crystal & space group & system & method & result \\
\hline
C$_{2}$In$_{4}$Sn & #160 & (0001) biaxial strain, ε = +3% & rev-vdW-DF2 & strain component in the direction normal to (0001) -1.748 % \\
HfTaSe4 & - & sheet, -2% biaxial strain in its plane & PBE & mean nearest-neighbor separation 2.618 angstrom; height difference Δz between the highest and lowest atoms 3.324 angstrom; shortest bond length from Se to its first coordination sphere 2.608 angstrom; longest Se bond length in the first coordination shell 2.658 angstrom \\